Simulation summary

[rVV10] Cu3GeO4 [Cm], lattice fixed to that of Sn3GeO4: calculated bandgap = 0.00 eV
[HSE] InGaPAs [Cm]: calculated bandgap = 0.83 eV
[LDA (VWN)] WS3 [Pm-3m], biaxially strained by +2.4% in the (111) plane, cell otherwise fixed: calculated bandgap = 0.00 eV
[revTPSS] Ni3PtSeTe3 [P3m1]: calculated bandgap = 0.00 eV
[r2SCAN+rVV10] CuInC2O6 [R-3]: calculated bandgap = 0.45 eV
[r2SCAN+D3(BJ)] Zn2AsI [R3m]: calculated bandgap = 0.81 eV
[r²SCAN] CdGeO3 [R-3c], biaxially strained by +2% in the (0001) plane, cell otherwise fixed: calculated bandgap = 1.32 eV
[GW (G0W0 from PBE)] GaAlB2N4 [Amm2]: calculated bandgap = 4.39 eV
[PBE+D3(BJ)] InAlPAs [Pmm2], on the lattice of InGaPAs: calculated bandgap = 1.12 eV
[GW (G0W0 from PBE)] InGaB2N4 [P-42m]: calculated bandgap = 2.73 eV
[GGA-PBE] RbCuTiN2 [P-4m2], +3% [100] uniaxial strain: calculated bandgap = 0.58 eV
[r2SCAN+rVV10] SiC [R-3m]: calculated bandgap = 0.00 eV [experiment: SiC (α, P63mc): band gap = 2.9 eV (indirect, approximate)]